cubic yttrium oxide in Ia3̄, No. 206, Mgᵢ by r2SCAN (remark: the spin is unsure; a lower state may be missing; this charge state isn't settled) -> local moment on the Mg atom (charge 0, in its PAW sphere) 0.00 μB